crystal; system; method; remark; quadrupole coupling C_Q of ¹¹⁵In [MHz]
InGaZnO4 in a low-density amorphous state at 5.53 g/cm³; In atom (bonded to 5 O at 2.04 to 2.24 Å), defect-free, quenched sample 4; r2SCAN with semicore states; "such values missed their lab check, which had only other elements; a learned potential made the glass; the sign means little, as η is near 1"; 423